the (100) BiBaO2Cl surface (Cmcm, orthorhombic) (slab thickness = 11.6 Å) was studied in r2SCAN+D3(BJ), where its electron affinity equals 3.93 eV.